At the learned potential, on a structure that it relaxed and DFT didn't level, the SrRh₄As₃(001) surface (space group P4/mmm) shows a MLIP adsorption energy of CO at the MLIP-relaxed geometry, without DFT relaxation of -0.38 eV. According to learned potential, on a structure that it relaxed and DFT didn't, the DyAuGe(101̄2) surface (space group P6₃mc) has a MLIP adsorption energy of CO at the MLIP-relaxed geometry, without DFT relaxation of -0.86 eV. According to learned potential, on a structure that it relaxed and DFT didn't, the (0001) surface of CaTi3Bi4 (space group P-3m1) (slab: large) has a MLIP adsorption energy of CO at the MLIP-relaxed geometry, without DFT relaxation of -0.143 eV. According to learned potential, on a structure that it relaxed and DFT didn't, the (100) surface of Zr2ZnAs (space group P21/m) has a MLIP adsorption energy of CO at the MLIP-relaxed geometry, without DFT relaxation of -1.38 eV.